Pt5Pd2Zn (C2/m); r²SCAN+SOC; density of states within about 0.4 eV of the Fermi level 0.940 states/eV per atom
BaSrMgTaO6 (F-43m, #216), K replacing Sr (K(Sr)), 1 in every 4 substituted; HSE06; density of states within about 0.4 eV of the Fermi level 0.545 states/eV per atom